[LDA] HfS2, sheet (remark: without LO-TO splitting): highest phonon wavenumber at q = 0 (without LO–TO splitting) = 335 cm⁻¹